{"formula": "rock salt HfC", "case": "+1% biaxial strain in the (111) plane", "xc": "SG4", "remark": "without LO-TO splitting", "maximum zone-center phonon frequency (no LO-TO splitting) [cm-1]": 448}
{"formula": "Al4Ni3Fe", "sg": "P4/mmm", "case": "-2.4% biaxial strain in the (100) plane", "xc": "r2SCAN", "remark": "without LO-TO splitting", "maximum zone-center phonon frequency (no LO-TO splitting) [cm-1]": 415}
{"formula": "Al3ZnBa", "sg": "I4mm", "xc": "HSE06", "remark": "without LO-TO splitting", "maximum zone-center phonon frequency (no LO-TO splitting) [cm-1]": 302}
{"formula": "Bi4As2TeSe3", "sg": "Cm", "xc": "PBEsol", "remark": "without LO-TO splitting", "maximum zone-center phonon frequency (no LO-TO splitting) [cm-1]": 234}
{"formula": "Ba2AuCu", "sg": "R3m", "case": "-1.2% uniaxial strain along [1-100]", "xc": "r2SCAN", "remark": "without LO-TO splitting", "maximum zone-center phonon frequency (no LO-TO splitting) [cm-1]": 139}
{"formula": "AlGa3PAs3", "sg": "R3m", "case": "at 4 GPa", "xc": "r2SCAN", "remark": "without LO-TO splitting", "maximum zone-center phonon frequency (no LO-TO splitting) [cm-1]": 405}
{"formula": "C3IN", "sg": "P21/m", "case": "at 6 GPa", "xc": "LDA", "remark": "without LO-TO splitting", "maximum zone-center phonon frequency (no LO-TO splitting) [cm-1]": 2285}
{"formula": "PdGe", "sg": "P213", "xc": "PBEsol", "remark": "without LO-TO splitting", "maximum zone-center phonon frequency (no LO-TO splitting) [cm-1]": 182}